DFT results

InGa3N4 [Cm], (010) surface, 4.9 Å film by r2SCAN+D3(BJ) (remark: doubtful: it includes the strain energy of another functional's geometry) -> surface energy γ 2.08 J/m2
wolframite-type scandium niobate [P2/c], (001) facet, 5.1-Å-thick slab by r2SCAN -> surface energy γ 1.27 J/m2
aluminum [Fm3̄m], (001) facet, 10.1-Å-thick slab by PBE -> surface energy γ 0.98 J/m2; vs lab value: Al (Fm-3m): mean surface energy = 1.08 J/m² (at the melting point)
HfNbC₂ [R3̄m], (101̄0) facet, 4.6-Å-thick slab by PET-OMAD-S (machine-learned potential) -> surface energy γ 3.95 J/m2
Ba₂LaSbO₆ [C2/m], (010) facet, 12.1-Å-thick slab by PBEsol -> surface energy γ 1.22 J/m2
TiMoC [P3m1], (112̄0) facet, 4.5-Å-thick slab by LDA (remark: doubtful: it includes the strain energy of another functional's geometry) -> surface energy γ 3.42 J/m2
RhPt [R3̄m], (112̄0) facet, 8.2-Å-thick slab by PET-OMAD-S (machine-learned potential) -> surface energy γ 2.42 J/m2
Pd [Fm-3m], (110) surface, 13.9 Å film by PET-MAD-S 1.6 (machine-learned potential) -> surface energy γ 1.84 J/m2; vs lab value: Pd (fcc, Fm-3m): mean surface energy = 2.1 J/m²
NiAl₅ [P2/m], (001) facet, 19.7-Å-thick slab by LDA (remark: doubtful: it includes the strain energy of another functional's geometry) -> surface energy γ 1.02 J/m2
CsKS [F-43m], (110) surface, 13.7 Å film by PET-OMAD-S (machine-learned potential) -> surface energy γ 0.20 J/m2
zinc(II) oxide [F4̄3m], (110) facet, 9.8-Å-thick slab by TPSS (remark: doubtful: it includes the strain energy of another functional's geometry) -> surface energy γ 0.90 J/m2
CdZnO2 [R3m], (11-20) surface, 3.4 Å film by PBEsol -> surface energy γ 0.78 J/m2